Calculated properties

In-Gd codoped zincblende AlN with 12.5% and 12.5% of the cations replaced, respectively, 0 GPa, Al36In6Gd6N48 quasirandom supercell, single configuration; r2SCAN+rVV10; V/N_cation: 23.63 Å3
Sr-Sn codoped zincblende GaN with 4.17% and 4.17% of the cations replaced, respectively, 0 GPa, Ga44Sr2Sn2N48 quasirandom supercell, single configuration; r2SCAN+rVV10; V/N_cation: 23.55 Å3
Ca/Ta co-doped orthorhombic Pbcn HfO2 with 6.25% Ca and 12.5% Ta on the cation sites, 0 GPa, Hf26Ta4Ca2O64 quasirandom supercell, single configuration; r2SCAN+rVV10; V/N_cation: 36.30 Å3
Ti-doped m-Hf0.5Zr0.5O2 (P21/c), 12.5 cat% Ti, in-plane lattice fixed to the polar phase's (111) plane at +2% biaxial strain, most stable orientation of this phase, one Hf14Zr14Ti4O64 special quasirandom structure; r2SCAN+rVV10; V/N_cation: 32.93 Å3; σ_in-plane, mean (+ tensile, − compressive): -2.0 GPa
Hf0.5Zr0.5O2:Se in the polar Pca21 orthorhombic phase, 1.56% anion-site substitution, no applied stress, one quasirandom Hf16Zr16O63Se supercell, single-domain homogeneous reversal, Pbcm-mediated, O crossing from one side of the cation planes to the other; r2SCAN+rVV10; volume per cation at the transition state: 33.20 Å3; theoretical band gap (at the transition state): 3.5 eV
layered hexagonal (held flat) AlN with In on 12.5% of the cation sites and Y on 12.5% of the cation sites, stress-free, one quasi-random Al36In6Y6N48 cell; r2SCAN+rVV10; V/N_cation: 22.46 Å3; c/a axial ratio: 1.286
wurtzite-type ZnO containing Ce at 4.17% of cation sites and charge-balancing cation vacancies at 4.17% of cation sites, zero stress, single Zn44Ce2O48 SQS, homogeneous polarization switching via the nonpolar h-BN-like phase; r2SCAN+rVV10 (remark: includes an atom's hop to another site); volume per cation at the transition state: 22.60 Å3; saddle-point c/a ratio: 1.299; theoretical band gap (at the transition state): 1.4 eV
ferroelectric orthorhombic (Pca2_1) ZrO2 with 3.12% uncompensated oxygen vacancies (per O site), (111)-oriented film under +2% in-plane biaxial strain, Zr32O62 cell, homogeneous switching through the tetragonal structure; r2SCAN+rVV10; volume per cation at the transition state: 34.43 Å3; theoretical band gap (at the transition state): 1.3 eV
(Mg, Hf)-codoped w-Al0.75Sc0.25N with Mg on 2.08% and Hf on 2.08% of cation sites, zero external stress, single Al34Sc12HfMgN48 SQS cell, lowest-lying free (unconstrained) switching path found, 48-f.u. cell; r2SCAN+rVV10; volume per cation at the transition state: 22.95 Å3; saddle-point c/a ratio: 1.533; theoretical band gap (at the transition state): 3.2 eV
wurtzite ZnS with Ca on 33.3% of the cation sites, stress-free, one quasi-random Zn32Ca16S48 cell; r2SCAN+rVV10; V/N_cation: 43.94 Å3; c/a axial ratio: 1.554; mean wurtzite u value: 0.3920
tetragonal (P42/nmc) HfO2 with La on 9.38% of the cation sites and V on 9.38% of the cation sites, stress-free, one quasi-random Hf26La3V3O64 cell; r2SCAN+rVV10 (remark: the tetragonal cell is distorted, and is tetragonal only on average); V/N_cation: 34.11 Å3
polar orthorhombic (Pca21) Hf0.75Zr0.25O2 with Ba on 6.25% of the cation sites and compensating vacancies on 3.12% of the O sites, 0 GPa, Hf23Zr7Ba2O62 quasirandom supercell, single configuration; r2SCAN+rVV10; V/N_cation: 33.94 Å3; mean anion polar displacement (fluorite reference): 0.296 angstrom
(Sc, H)-codoped Pbcn HfO2 with 6.25% of the cations replaced by Sc and 3.12% of the anions by H, 0 GPa, Hf30Sc2O62H2 quasirandom supercell, single configuration; r2SCAN+rVV10; V/N_cation: 36.37 Å3
Y-doped wurtzite Al0.67Sc0.33N with Y on 16.7% of cation sites, film orientation (0001), -3% biaxial strain, single quasi-random Al24Sc16Y8N48 supercell, lowest unconstrained path located for switching 48 formula units; r2SCAN+rVV10; volume per cation at the transition state: 24.95 Å3; saddle-point c/a ratio: 1.600; theoretical band gap (at the transition state): 3.1 eV